Computed values

Q: What does RPBE + dilute-defect thermodynamics give for antisite Si on the Rh sublattice in Rh2Si (space group Pnma) (Rh 4c site with nearest-neighbor Si at 2.39 Å) (remark: not checked against measurements)?
A: The low-T effective defect formation energy, E_f^eff, for the on-stoichiometry crystal is 2.56 eV.

Task: estimate the RPBE + dilute-defect thermodynamics result for Ti on Si's site in TiSi (space group Pnma) (remark: not checked against measurements; it's magnetic in only some functionals).
Answer: low-T effective defect formation energy, E_f^eff, for the on-stoichiometry crystal 3.17 eV

Q: What does r2SCAN + dilute-defect thermodynamics give for a native Re interstitial in ReAl6 (space group Cmcm) (remark: not checked against measurements; a host atom left its site as it relaxed; may depend on the cell's size)?
A: The low-T effective defect formation energy, E_f^eff, for the on-stoichiometry crystal is 2.70 eV.

Task: estimate the r2SCAN + dilute-defect thermodynamics result for antisite Zr on the Al sublattice in ZrAl3 (space group I4/mmm) (4e sublattice of Al, Strukturbericht D0_23) (remark: not checked against measurements).
Answer: low-T effective defect formation energy, E_f^eff, for the on-stoichiometry crystal 1.64 eV

Q: What does RPBE + dilute-defect thermodynamics give for Cu vacancy in CuAl (space group C2/m) (the 4i Cu site whose nearest neighbor is Al at 2.38 Å, cell with β = 125°) (remark: not checked against measurements)?
A: The low-T effective defect formation energy, E_f^eff, for the on-stoichiometry crystal is 0.50 eV.

Task: estimate the RPBE + dilute-defect thermodynamics result for a Ni monovacancy in NiSi2 (space group Fm-3m) (remark: not checked against measurements; the real crystal may never be dilute in its defects).
Answer: low-T effective defect formation energy, E_f^eff, for the on-stoichiometry crystal 0.69 eV

Task: estimate the RPBE + dilute-defect thermodynamics result for antisite Ta on the Si sublattice in Ta2Si (space group I4/mcm) (remark: not checked against measurements).
Answer: low-T effective defect formation energy, E_f^eff, for the on-stoichiometry crystal 3.31 eV

Task: estimate the RPBE + dilute-defect thermodynamics result for antisite Si on the Ni sublattice in Ni2Si (space group Pnma) (Ni 4c site with nearest-neighbor Si at 2.32 Å) (remark: not checked against measurements).
Answer: low-T effective defect formation energy, E_f^eff, for the on-stoichiometry crystal 2.23 eV